DFT-r2SCAN gives a (100)-oriented surface of Si₂CN₄ (space group #41) (13.8 Å thin film) an IP of 6.8 eV.

DFT-PBEsol gives the (11-20) surface of InGaAsSb (space group P3m1) (8.5 Å film) an IP of 4.8 eV.

DFT-PBEsol predicts that the (010) surface of Ga5AsSb4 (space group Cm) (4.3 Å film) has an IP of 4.9 eV.

DFT-PBE gives a (010)-oriented surface of ScAlN₂ (space group #8) (15.2 Å thin film) an IP of 4.5 eV.